First-principles data

CTi2O6 (C222)
functional: DFT-PBE
calculated Eg: 3.10 eV

monoclinic Hf3ZrS6Se2 (Cm, No. 8), -2.4% biaxial strain in the (100) plane
functional: vdW-DF-C09
remark: doubtful: the gap is so narrow that the bands may be crossed or inverted
calculated Eg: 0.03 eV

trigonal BaSi2
functional: DFT-PBE
calculated Eg: 0.00 eV
lab value: BaSi2 (orthorhombic BaSi2 type, Pnma): band gap = 1.3 eV (300 K, indirect)

cubic Pb4Se3S (Pm-3m, No. 221)
functional: hybrid DFT (HSE06)
calculated Eg: 0.85 eV